With scalar-relativistic MP2, we obtain for an isolated pair of neutral Co and Ta atoms (lowest electronic state found, spin-unrestricted) (remark: unlike r2SCAN's) an excess of α over β electrons at an interatomic distance of 1.2 Å of 2, an excess of α over β electrons at an interatomic distance of 1.4 Å of 0.00 and an excess of α over β electrons at an interatomic distance of 1.5 Å of 0.00.
Calculations on an isolated neutral Fe–Ru atom pair (lowest electronic state found, unrestricted calculation) with scalar-relativistic LDA (remark: unlike r2SCAN's) yield an excess of α over β electrons at an interatomic distance of 1.1 Å of 0.00, an excess of α over β electrons at an interatomic distance of 1.5 Å of 0.00 and an excess of α over β electrons at an interatomic distance of 2 Å of 4.